DFT results

alpha-quartz SiO2, zirconium-on-silicon substitution neighboring a hydrogen interstitial defect, charge 0, spin 1/2, about C1 symmetry, nucleus: H with 1 O at 0.98 Å, part of the defect, 2.86 Å from the atom with the most spin; r2SCAN on HSE06 geometries (remark: this charge is never the stable one); isotropic ¹H HFCC a_iso: 66.0 MHz; axial component b of the ¹H hyperfine tensor (with A∥ = a + 2b): 2.09 MHz; net unpaired spin inside the atomic Voronoi polyhedron: 0.026 electrons
the gas-phase dissociation As(OH)3⁻ (in loosely held pieces) → As(OH)2⁻ + OH; ωB97M-V//ωB97X-D3(BJ) (remark: not checked against measurements); reaction energy for dissociation at 0 K: 3.42 eV